We ran r2SCAN+SOC on the Si$_{Sb}$ defect in Ba$_2$Mg$_4$Sn$_3$Sb (space group P$\bar{4}$m2) (1-in-4 replacement) (remark: doubtful) and found that its D(E) averaged from about 0.4 eV below to about 0.4 eV above E$_F$ is 0.232 states/eV per atom.
When a (001)-oriented Sr$_2$Pb surface (space group Pnma) (20.2 Å thick layer) is calculated with r2SCAN+SOC, the work function is 2.5 eV.
We ran HSE06 on I substituting for Te (site 3 of 4) in Hg3SeTe2 (space group P3m1) (1 in 16) and found that its computed gap between the highest occupied and lowest unoccupied levels is 0.000 eV.
When the (10-10) surface of Co2AlSi2 (space group P-3m1) (10.1 Å film) is calculated with SevenNet-l3i5 (machine-learned potential), the surface energy σ is 2.0 J m⁻².
When a (11$\bar{2}$0)-oriented Rb$_4$PtAs$_2$ surface (space group R$\bar{3}$m) (14.5 Å thick layer) is calculated with r2SCAN, the computed electronic band gap is 0.0 eV.
When the Vac$_{Ti}^{×}$ defect in BaCa$_2$Ti$_2$H$_{14}$ (space group I4/mmm) (38 atoms per supercell, pure elements as reference) is calculated with r2SCAN, the E$_{form}$ is 5.2 eV.
In the lab, undoped BaZrO3 (cubic perovskite, Pm-3m) shows a band gap of 5.33 eV. We ran HSE06 on the C$_{O}$ defect (6-fold site) in BaZrO$_3$ (barium zirconate) (space group I4/mcm) (1-in-24 replacement) and found that its computed maximum gap around the Fermi energy is 2.194 eV, its computed gap between the highest occupied and lowest unoccupied levels is 2.194 eV, its cell spin magnetic moment is 2 Bohr magnetons and its maximum local spin moment is 1.162 Bohr magnetons.
When a (110)-oriented TiNb$_2$Mn$_3$ surface (space group P4/mmm) (8.5 Å thick layer) is calculated with AM05, the computed electronic band gap is 0.0 eV.
We ran r2SCAN on Hf$_6$Zr$_2$N (space group Fm$\bar{3}$m) and found that its E$_f$ is -0.4 eV per atom.
When the Rh$_{Mo}$ defect in A15 Mo$_3$Ge (space group Pm$\bar{3}$n) (1-in-24 replacement) is calculated with r2SCAN, the cell parameter a is 4.932 angstrom, the average nearest-neighbor distance at the 14-coordinate dopant site is 2.872 angstrom and the relative change in mean atomic volume is -0.140 %.
We ran MACE-MPA-0 (machine-learned potential) on La$_2$ScTe$_2$S$_2$ (space group I4/mmm) and found that its polycrystalline shear modulus in the Voigt-Reuss-Hill approximation is 32.69 GPa, its VRH-averaged elastic modulus E is 83.41 GPa, its elastic constant C$_{11}$ is 123.5 GPa, its elastic constant C$_{12}$ is 34.14 GPa, its elastic constant C$_{13}$ is 31.55 GPa and its elastic constant C$_{33}$ is 116.5 GPa.
We ran r2SCAN on a (110)-oriented V$_2$Mn$_3$Al surface (space group P4/mmm) (8.1 Å thick layer) (remark: doubtful) and found that its D(E) averaged from about 0.2 eV below to about 0.2 eV above E$_F$ is 0.565 states/eV per atom, its spin polarization near E$_F$ is -0.54 % and its maximum local spin moment is 3.614 Bohr magnetons.
We ran HSE06 on the Vac$_{Y}^{×}$ defect (site 3 of 3) in Y$_5$CS$_5$ (space group P$\bar{1}$) (33-site supercell) and found that its D(E) averaged from about 0.4 eV below to about 0.4 eV above E$_F$ is 0.004 states/eV per atom.
We ran EV93 on a (10$\bar{1}$0)-oriented CaZnO$_2$ surface (space group P3$_1$21) (15.7 Å thick layer) and found that its ionization potential (IP) is 4.1 eV.
When Y$_2$ZnGa$_3$ (space group P3m1) is calculated with PBEsol (remark: doubtful: it relaxed to a cell whose proportions differ from the given one's by over 8%), the D(E) averaged from about 0.4 eV below to about 0.4 eV above E$_F$ is 0.438 states/eV per atom.
When a (010)-oriented Cd$_2$HgO$_3$ surface (space group Imm2) (5.4 Å thick layer) is calculated with HSE06, the computed direct gap E$_g$,dir is 1.374 eV.
When a neutral Sb-on-In antisite (4-fold site) in AgIn4SbSe8 (space group R3m) (28-atom cell, from the pure elements) is calculated with PBEsol, the E$_{form}$ is 1.1 eV.
When a neutral S vacancy in Mn2GeS4 (space group Fd-3m) (28-atom cell) is calculated with r2SCAN, the D(E) averaged from about 0.4 eV below to about 0.4 eV above E$_F$ is 0.242 states/eV per atom, the spin polarization near E$_F$ is 58.44 %, the cell spin magnetic moment is 38.95 Bohr magnetons and the maximum local spin moment is 4.378 Bohr magnetons.
We ran PBEsol on the Vac$_{As}^{×}$ defect (site 1 of 2) in Y$_4$As$_3$Te (space group P6$_3$/mmc) (48 atoms per supercell, pure elements as reference) and found that its E$_{form}$ is 3.6 eV.
When Al substituting for Mn in a sheet of CaMnCl4 (1 in 6) is calculated with r2SCAN, the cell parameter a is 3.869 angstrom, the b-axis length is 6.696 angstrom, the geometric thickness (center to center of the outermost atoms) is 2.933 angstrom, the average nearest-neighbor distance at the 6-coordinate dopant site is 2.369 angstrom and the per-atom area change ΔA/A$_0$ is -0.912 %.
When the Rh$_{Ru}$ defect in CsCl-type ruthenium aluminide (1-in-16 replacement) is calculated with MS-PBEl, the D(E) averaged from about 0.4 eV below to about 0.4 eV above E$_F$ is 0.720 states/eV per atom.
We ran SOGGA on a (101) film of PtTe (about 14 Å thick, with S for the outermost Te) and found that its electron affinity (EA) is 5.1 eV.
We ran r2SCAN on a (10$\bar{1}$0)-oriented Fe$_2$Ge surface (space group P$\bar{6}$2m) (22.8 Å thick layer) and found that its net spin moment is 1.6 μ_B/atom.
We ran PBEsol on Sb substituting for Ge (next to 2 Ge and 2 Sn) in SnGe (space group P-4m2) (1 in 16) and found that its substitutional energy is 0.2 eV.
When BaTiV$_2$O$_8$ (space group C2/m) is calculated with MACE-MPA-0 (machine-learned potential) (remark: without LO-TO splitting), the highest Γ-point phonon frequency is 928 cm-1.
We ran r2SCAN on ScTi$_2$Co$_3$ (space group P4/mmm) and found that its net spin moment is 0.3 μ_B/atom.
When the (101) surface of Ag9Cu (space group P4/mmm) (11.3 Å film) is calculated with BEEF-vdW, the work function is 4.4 eV.
We ran PBEsol on the Zr$_{Hf}$ defect in MgHfFe$_4$ (space group F$\bar{4}$3m) (1-in-4 replacement) and found that its D(E) averaged from about 0.4 eV below to about 0.4 eV above E$_F$ is 0.856 states/eV per atom, its spin polarization near E$_F$ is 0.70 %, its cell spin magnetic moment is 22.65 Bohr magnetons and its maximum local spin moment is 1.571 Bohr magnetons.
We ran r2SCAN on the O$_{N}$ defect in HfZrN (space group P3m1) (1-in-9 replacement) and found that its D(E) averaged from about 0.4 eV below to about 0.4 eV above E$_F$ is 0.643 states/eV per atom.
We ran SevenNet-l3i5 (machine-learned potential) on the Vac$_{H}^{×}$ defect (site 3 of 3) in NaBH$_3$ (space group P$\bar{1}$) (60 atoms per supercell, pure elements as reference) and found that its E$_{form}$ is 1.5 eV.
We ran PET-OMat-S (machine-learned potential) on Zr$_5$Ru (space group C2/m) and found that its E$_f$ is -0.2 eV per atom.
We ran HISS on a (100)-oriented Tl$_2$ZnF$_4$ surface (space group I4/mmm) (8.2 Å thick layer) and found that its electron affinity (EA) is 2.0 eV.